Within HSE06, the Siᵢ defect in 3C-SiC (3C polytype, charge +1, spin 1/2, about Cs symmetry, nucleus: C with 4 Si at 1.75 to 1.93 Å, 1.75 Å from the atom with the most spin) (remark: this charge is never the stable one; the state is in doubt) is found to have an isotropic ¹³C hyperfine coupling constant of 15.1 MHz, an axial component b of the carbon-13 hyperfine tensor (A∥ = a + 2b) of 2.82 MHz, a ∫(ρ↑ − ρ↓) dV over the atom's Voronoi cell of 0.026 electrons, a net s-electron spin within the atom's projector augmented-wave sphere of 0.002 electrons and a net p-electron spin within the atom's projector augmented-wave sphere of 0.010 electrons.